First-principles data

The (001) surface of Zr5C4N in Immm (16.4 Å film) was studied in BEEF-vdW, where its D(E) averaged from about 0.2 eV below to about 0.2 eV above E_F equals 0.316 states/eV per atom.
The (100) surface of Au4In2SnSb in I4/mmm (11.2 Å film) was studied in r²SCAN (remark: doubtful), where its D(E) averaged from about 0.2 eV below to about 0.2 eV above E_F equals 0.427 states/eV per atom.
A (100)-oriented slab of Ca2Cu2Ga (about 8 Å thick, with Mg for the outermost Ca) was studied in AM05, where its D(E) averaged from about 0.2 eV below to about 0.2 eV above E_F equals 0.502 states/eV per atom.
The (11-20) surface of NiCo2Ge2 in P-6m2 (7.7 Å film) was studied in DFT-LDA (remark: not the ground state), where its D(E) averaged from about 0.2 eV below to about 0.2 eV above E_F equals 1.046 states/eV per atom, its spin polarisation in the vicinity of the Fermi level equals -36.36 % and its highest spin magnetic moment among all atomic sites equals 0.882 μ_B.
Within r2SCAN+rVV10, the (001) surface of Zr2TaGe6 in C222 (20.8 Å film) is found to have a D(E) averaged from about 0.2 eV below to about 0.2 eV above E_F of 0.339 states/eV per atom.
Within GGA-PBEsol, the (100) surface of lanthanum monogermanide in Cmcm (9.1 Å film) is found to have a D(E) averaged from about 0.2 eV below to about 0.2 eV above E_F of 0.893 states/eV per atom.
Within BEEF-vdW, ZrTi4Ir in C2/m is found to have a D(E) averaged from about 0.2 eV below to about 0.2 eV above E_F of 1.164 states/eV per atom.
The (001) surface of W2GeSi3 in P21/m (7.9 Å film) was studied in GGA-PBEsol, where its D(E) averaged from about 0.2 eV below to about 0.2 eV above E_F equals 0.465 states/eV per atom.
Within DFT-LDA, ScTi3 in Cmcm is found to have a D(E) averaged from about 0.2 eV below to about 0.2 eV above E_F of 0.947 states/eV per atom.
Ga2Al2N3P in R3m was studied in GGA-PBEsol, where its D(E) averaged from about 0.2 eV below to about 0.2 eV above E_F equals 0.100 states/eV per atom, its G_Hill equals 64.49 GPa, its Young's modulus (Voigt–Reuss–Hill average) equals 168.0 GPa, its elastic stiffness c11 equals 231.8 GPa, its elastic stiffness c12 equals 72.00 GPa and its elastic stiffness c13 equals 95.67 GPa.
Within SCAN+rVV10, LaAuGaAl2 in Imm2 is found to have a D(E) averaged from about 0.2 eV below to about 0.2 eV above E_F of 0.244 states/eV per atom.
Within GGA-PBEsol, NbMo6 in R-3m is found to have a D(E) averaged from about 0.2 eV below to about 0.2 eV above E_F of 0.517 states/eV per atom.
The (010) surface of FeRhS4 in P2_1/c (5.5 Å film) was studied in HSE, where its D(E) averaged from about 0.2 eV below to about 0.2 eV above E_F equals 0.455 states/eV per atom.
The (110) surface of RuNi3Al4 in P4/mmm (4.2 Å film) was studied in HSE, where its D(E) averaged from about 0.2 eV below to about 0.2 eV above E_F equals 0.466 states/eV per atom.
Within r²SCAN, a (100)-oriented slab of nickel disulphide (about 9 Å thick) is found to have a D(E) averaged from about 0.2 eV below to about 0.2 eV above E_F of 0.734 states/eV per atom.
A (001) film of TiPtAu (about 8 Å thick (on the ordered crystal's own axes), with Zn for the outermost Au) was studied in r²SCAN, where its D(E) averaged from about 0.2 eV below to about 0.2 eV above E_F equals 0.581 states/eV per atom.